Simulation summary

Q: What does r2SCAN+rVV10 give for a polar Pca2_1 ZrO₂(111) slab between the (0001) faces of two ruthenium electrodes shorted together (6 cation planes thick, hcp Ru strained to fit the film, abrupt single-domain model, polarization counted from cubic fluorite, with 1/2 F added for each outermost cation at its top interface, polarized away from the top interface, at the interface that the polarization points away from) (remark: not checked against measurements)?
A: The greatest height of the film's O beyond its outermost cations is 2.20 Å.

Q: What does r2SCAN+rVV10 give for a shorted capacitor of polar (Pca21) ZrO2 (001) between Ti-ended TiN(111) electrodes (8 cation planes thick, rock-salt TiN strained to fit the film, abrupt single-domain model, polarization counted from cubic fluorite, with 1/2 O added and 1/2 H added for each outermost cation at its top interface, polarized away from the top interface, at the interface that the polarization points away from) (remark: not checked against measurements)?
A: The greatest height of the film's O beyond its outermost cations is 1.78 Å.

Q: What does r2SCAN+rVV10 give for a shorted Hf₀.₅Zr₀.₅O₂-based FeCAP (Pca21 phase, (111) orientation) with Ir(111) electrodes (6 cation planes thick, ordered alloy, fcc Ir strained to fit the film, abrupt single-domain model, polarization counted from cubic fluorite, with 1/2 H added for each outermost cation at its top interface, polarized toward the top interface, at the interface that the polarization points toward) (remark: not checked against measurements)?
A: The greatest height of the film's O beyond its outermost cations is 0.85 Å.